Calculations on CaNiO [P42/mmc] (fixed CaNiN cell) with r2SCAN (remark: doubtful: a control may not isolate what it is meant to, or may not be quite as described) yield an elastic constant C13 of 40.91 GPa. Calculations on CrTi2NbN4 [Cm] (120° magnetic spiral) with PBEsol yield a volume of 9 Å³/atom.